Task: estimate the DFT-r2SCAN result for B2 ScCu [Pm-3m] (remark: not checked against measurements).
Answer: G/A (ballistic) across (001) 0.728 ×10¹⁵ S/m², G/A (ballistic) across (110) 0.809 ×10¹⁵ S/m², G/A (ballistic) across (111) 0.836 ×10¹⁵ S/m² and orientation-averaged ballistic conductance per unit area 0.805 ×10¹⁵ S/m²

Task: estimate the r2SCAN+rVV10 result for acetone adsorbed on fluorinated monoclinic HfO2(-111), with 18.3 F per nm² (non-dissociative adsorption, θ = 0.76 nm⁻²) (remark: the surface is metastable, as it has a lower form; a bond of the surface opens).
Answer: adsorbate charge state from Bader charge analysis (net charge, electron gain negative) 0.12 e and shift in the local vacuum level above the surface upon adsorption -0.99 eV